| compound | symmetry | system | functional | remark | result |
|---|---|---|---|---|---|
| TiCo2Sn | P4/mmm | +1% biaxial strain in the (001) plane | MACE-MPA-0 (machine-learned potential) | - | lowest optical phonon frequency at Γ (imaginary shown as negative) 125.8 cm⁻¹ |
| LiTiSn2O6 (lithium titanium tin oxide) | No. 87 | - | SevenNet-0 (machine-learned potential) | - | lowest optical phonon frequency at Γ (imaginary shown as negative) -239.6 cm⁻¹ |
| copper(II) metaarsenite (CuAs2O4) | No. 135 | +1.5% biaxial strain in the (110) plane | PET-OMat-S+D3(BJ) (machine-learned potential) | - | strain energy per atom 2.013 meV per atom; mean in-plane stress σ∥ (positive = tensile) 1.393 GPa |
| TlMnF6 (thallium manganese fluoride) | No. 148 | - | DFT-PBEsol | without LO-TO splitting | highest optical phonon frequency at Γ 534 cm⁻¹ |
| PbZn6Te7 (lead zinc telluride) | No. 160 | - | DFT-PBEsol | - | hole effective mass (harmonic mean over directions) 0.313 m_e |
| Ni5PbSi (nickel lead silicide) | No. 123 | - | DFT-HSE06 | doubtful: it includes the strain energy of another functional's geometry | ΔHf -0.16 eV/atom |
| Al2TeSe | P-3m1 | - | rev-vdW-DF2 | - | ΔHf -0.55 eV/atom |
| D019 Fe3Ga | No. 194 | -1.5% biaxial strain in the (0001) plane | PBEsol+SOC | - | net magnetization 1.56 Bohr magnetons per atom |
| Rb2CaSe2O8 | No. 166 | - | PET-OMat-S (machine-learned potential) | - | cell volume per atom 16.6 Å^3/atom |
| Al4N2AsSb | No. 156 | at 15 GPa | DFT-PBEsol | - | volume strain εV -11.72 % |
| BaCrF6 (barium chromium fluoride) | No. 166 | spins alternating (10-10) planes | DFT-r2SCAN | - | density 4.551 g/cm^3; average nearest-neighbor distance ⟨dNN⟩ 1.950 Å |
| Ti3Ir2NiIn2Si | No. 38 | Pm order with 55% unlike pairs | DFT-PBEsol | doubtful: a label or description may not fit the structure that was computed | D(E) averaged from about 0.4 eV below to about 0.4 eV above EF 0.521 states/eV per atom; energy relative to the Amm2 ordering 10.09 meV per atom |